Task: estimate the HSE06 result for rhombohedral GdOH (#166) ((0001) biaxial strain, ε = +1.5%).
Answer: theoretical bandgap 3.7 eV

Q: What does HSE06 give for CSi5 (C222) (+4.5% biaxial strain in the (010) plane)?
A: The theoretical bandgap is 0.4 eV.

Experimentally, MoC (NaCl type, Fm-3m) has a band gap of 0 eV (a metal, no gap).
Task: estimate the GW (G₀W₀@PBEsol) result for gamma-MoC (#187).
Answer: theoretical bandgap 0.0 eV

Task: estimate the LDA result for Cu2CdSnSeS3 (P1) (on the lattice of Cu2CdGeSeS3) (remark: doubtful: the gap is so narrow that the bands may be crossed or inverted).
Answer: theoretical bandgap 0.1 eV

Experiment gives unstrained Cu2ZnGeSe4 (phase not stated) a band gap of 1.63 eV (direct).
Q: What does HSE06 give for stannite Cu₂ZnGeSe₄ (+3% uniaxial deformation along [110], cell otherwise fixed)?
A: The theoretical bandgap is 0.7 eV.

Task: estimate the vdW-DF3-opt1 result for hexagonal In₂AlBN₄ (#187).
Answer: theoretical bandgap 0.0 eV

Q: What does DD-RSH-CAM+SOC give for C22H12Se4 (P-1) (on the lattice of C22H12S4)?
A: The theoretical bandgap is 2.7 eV.

Q: What does evGW0@r2SCAN give for monoclinic BiAs₃Se₆ (#11)?
A: The theoretical bandgap is 1.0 eV.

Task: estimate the B1WC result for orthorhombic Cs₂PbTe₂ (#72) ((001) biaxial strain, ε = +1.2%).
Answer: theoretical bandgap 2.3 eV

Task: estimate the LDA result for monoclinic C₆H₂F₄O₂ (#14) ((010) biaxial strain, ε = +1%).
Answer: theoretical bandgap 3.2 eV

Q: What does PBEsol+DMFT give for tetragonal Rh₂Co₃ (#139) (pressure: 6 GPa)?
A: The theoretical bandgap is 0.0 eV.

Q: What does PBEsol give for tetragonal Zn₂HgS₂Te (#119)?
A: The theoretical bandgap is 0.4 eV.

Task: estimate the PBEsol+D3(BJ) result for tetragonal GaBAs₂ (#115).
Answer: theoretical bandgap 0.2 eV

Q: What does r²SCAN give for tetragonal ordered In₀.₂Al₀.₈As₀.₂Sb₀.₈ (#82) (pressure: 1 GPa)?
A: The theoretical bandgap is 1.5 eV.

Q: What does r²SCAN give for RbOsBr6 (R-3m) (at 1 GPa)?
A: The theoretical bandgap is 0.4 eV.

In the lab, ScB12 (phase not stated) at ambient pressure shows a band gap of 0 eV (a metal, no gap).
Q: What does r²SCAN give for cubic ScB₁₂ (pressure: 1.5 GPa)?
A: The theoretical bandgap is 0.0 eV.